Compound	Case	Functional	Remark	⁶⁷Zn NMR quadrupolar coupling parameter C_Q [MHz]	Quadrupolar asymmetry parameter ηQ
a-InGaZnO4 model prepared by cooling at 3 K/ps	Zn atom (bonded to 5 O; 3.81 Å from the defect) at an O vacancy holding one H (charge +1; as H on metal; the missing O was bonded to 2 Ga and 1 Zn; nearest metals Ga at 1.7 Å, Zn at 1.8 Å, Ga at 2.1 Å, Zn at 3.6 Å and In at 3.6 Å)	r2SCAN meta-GGA	such values missed their lab check; a learned potential made the glass; includes a lasting rearrangement of the glass	-23.8	0.27